Calculated properties

adsorbed C2H4 on Ru(0001); detailed balance with unit sticking on rev-vdW-DF2 (remark: this method missed its lab check on binding energies); lg(k_des/s⁻¹) at T = 200 °C 1.4; lg(k_des/s⁻¹) at T = 300 °C 4.1; lg(k_des/s⁻¹) at T = 400 °C 6.0
MoOBr2 adsorbed on Si-terminated tetragonal MoSi2(112); detailed balance with unit sticking on optB88-vdW//rev-vdW-DF2 (remark: the same calculation in rev-vdW-DF2 missed its lab check on binding energies; some starts fell apart, so it may be short-lived); lg(k_des/s⁻¹) at T = 200 °C -24.6; lg(k_des/s⁻¹) at T = 300 °C -17.0; lg(k_des/s⁻¹) at T = 400 °C -11.7
RhCp(CO)2 adsorbed on Rh(211); detailed balance with unit sticking on r2SCAN+rVV10//rev-vdW-DF2 (remark: the same calculation in rev-vdW-DF2 missed its lab check on binding energies; a bond is so stretched that an adsorbate may be little more than its pieces; the slab's lower magnetic state isn't used); lg(k_des/s⁻¹) at T = 200 °C -38.8; lg(k_des/s⁻¹) at T = 300 °C -28.8; lg(k_des/s⁻¹) at T = 400 °C -21.8
atomic F adsorbed on Al-terminated θ-CuAl2(001); detailed balance with unit sticking on r2SCAN+rVV10//rev-vdW-DF2 (remark: the same calculation in rev-vdW-DF2 missed its lab check on binding energies); lg(k_des/s⁻¹) at T = 200 °C -43.3; lg(k_des/s⁻¹) at T = 300 °C -33.3; lg(k_des/s⁻¹) at T = 400 °C -26.2
adsorbed MoF4 on Mo(321); detailed balance with unit sticking on r2SCAN+rVV10//rev-vdW-DF2 (remark: the same calculation in rev-vdW-DF2 missed its lab check on binding energies; some starts fell apart, so it may be short-lived); lg(k_des/s⁻¹) at T = 200 °C -38.8; lg(k_des/s⁻¹) at T = 300 °C -28.7; lg(k_des/s⁻¹) at T = 400 °C -21.6
SiFI3 adsorbed on C49 TiSi2(021) with Si termination (a < c < b setting); detailed balance with unit sticking on optB88-vdW//rev-vdW-DF2 (remark: the same calculation in rev-vdW-DF2 missed its lab check on binding energies; some starts fell apart, so it may be short-lived); lg(k_des/s⁻¹) at T = 200 °C 10.5; lg(k_des/s⁻¹) at T = 300 °C 11.6; lg(k_des/s⁻¹) at T = 400 °C 12.4
SiBr3I adsorbed on Si-terminated tetragonal WSi2(112); detailed balance with unit sticking on rev-vdW-DF2 (remark: this method missed its lab check on binding energies; an adsorbate has partly split); lg(k_des/s⁻¹) at T = 200 °C 5.1; lg(k_des/s⁻¹) at T = 300 °C 7.0; lg(k_des/s⁻¹) at T = 400 °C 8.2
Al(N(CH3)2)2(Me-amd)(ads) on RhAl(110) (Al/Rh termination), Me-amd: N,N'-dimethylacetamidinate; detailed balance with unit sticking on optB88-vdW//rev-vdW-DF2 (remark: the same calculation in rev-vdW-DF2 missed its lab check on binding energies); lg(k_des/s⁻¹) at T = 200 °C -4.8; lg(k_des/s⁻¹) at T = 300 °C 0.1; lg(k_des/s⁻¹) at T = 400 °C 3.5
adsorbed CH2NCCH on Ni/Si-terminated NiSi(111); detailed balance with unit sticking on r2SCAN+rVV10//rev-vdW-DF2 (remark: the same calculation in rev-vdW-DF2 missed its lab check on binding energies); lg(k_des/s⁻¹) at T = 200 °C -24.7; lg(k_des/s⁻¹) at T = 300 °C -16.9; lg(k_des/s⁻¹) at T = 400 °C -11.5
AlH2(N(CH3)2) adsorbed on Al-terminated Al3Ta(110); detailed balance with unit sticking on RPBE//rev-vdW-DF2 (remark: the same calculation in rev-vdW-DF2 missed its lab check on binding energies); lg(k_des/s⁻¹) at T = 200 °C 2.3; lg(k_des/s⁻¹) at T = 300 °C 5.1; lg(k_des/s⁻¹) at T = 400 °C 7.0
AlH3(N(CH3)3) on the Al/Ni termination of NiAl(110); detailed balance with unit sticking on r2SCAN+rVV10//rev-vdW-DF2 (remark: the same calculation in rev-vdW-DF2 missed its lab check on binding energies); lg(k_des/s⁻¹) at T = 200 °C -7.1; lg(k_des/s⁻¹) at T = 300 °C -2.9; lg(k_des/s⁻¹) at T = 400 °C 0.0
HCN surface species on a NbSi2(10-12) slab with silicon termination; detailed balance with unit sticking on optB88-vdW//rev-vdW-DF2 (remark: the same calculation in rev-vdW-DF2 missed its lab check on binding energies); lg(k_des/s⁻¹) at T = 200 °C -4.5; lg(k_des/s⁻¹) at T = 300 °C -0.7; lg(k_des/s⁻¹) at T = 400 °C 2.0
adsorbed Zn(C2H5)F on Ir(111); detailed balance with unit sticking on rev-vdW-DF2 (remark: this method missed its lab check on binding energies; some starts fell apart, so it may be short-lived); lg(k_des/s⁻¹) at T = 200 °C 2.3; lg(k_des/s⁻¹) at T = 300 °C 4.6; lg(k_des/s⁻¹) at T = 400 °C 6.2
SiClI3 surface species on a CoSi2(111) slab with silicon termination; detailed balance with unit sticking on optB88-vdW//rev-vdW-DF2 (remark: the same calculation in rev-vdW-DF2 missed its lab check on binding energies); lg(k_des/s⁻¹) at T = 200 °C 9.3; lg(k_des/s⁻¹) at T = 300 °C 10.6; lg(k_des/s⁻¹) at T = 400 °C 11.5